First-principles data

r²SCAN+U predicts that Tl₂AgCu₂F₇ in I4/mmm, no. 139 has a field gradient Vzz (Tl) of -0.39 ×10²¹ V/m², a field gradient's asymmetry (Tl) of 0.00, a field gradient Vzz (Ag) of 0.36 ×10²¹ V/m², a field gradient's asymmetry (Ag) of 0.00, a field gradient Vzz (Cu) of 28.3 ×10²¹ V/m² and a field gradient's asymmetry (Cu) of 0.00.